DFT results

r2SCAN+rVV10 run on ZnRh3 [I4/mmm] finished: V/N = 13.5 Å³/atom
vdW-DF2 run on CoTeI [Pmmn, No. 59], 3 GPa finished: N(E) within ~0.2 eV of E_F = 0.644 states/eV per atom
HSEsol run on TiTe2 [Fd-3m, No. 227] finished: minimum optical phonon frequency ω_min at the Γ point (imaginary modes negative) = 75.37 cm⁻¹
r²SCAN run on Mg2HgZn5Se8 [P3m1] finished: computed energy gap = 1.05 eV
HSE run on Eu4STe3 [C2/m] finished: formation energy per atom = -2.01 eV per atom
CHGNet 0.3.0+D3(BJ) (machine-learned potential) run on Nb2O2IBr3 [P1, No. 1], +3% strain applied along the [010] axis (remark: doubtful: it relaxed to a cell whose proportions differ from the given one's by over 8%) finished: minimum optical phonon frequency ω_min at the Γ point (imaginary modes negative) = 23.86 cm⁻¹
PET-MAD-S 1.6 (machine-learned potential) run on RbLi5H4At2 [C222, No. 21] finished: formation energy per atom = -0.57 eV per atom
HSEsol+SOC run on SnSi2Ge3N8 [Pm, No. 6] finished: computed energy gap = 3.89 eV